Sn₂S₃Te, Sb on the S site (SbS) (site 2 of 3) in a sheet, 1 in every 18 substituted
functional: TM
remark: doubtful: it includes the strain energy of another functional's geometry
substitutional energy: 1.80 eV

SnZnSe2 (P63mc), sheet, 1 layer
functional: LDA
remark: doubtful: it includes the strain energy of another functional's geometry
formation energy from the elements: -0.33 eV/atom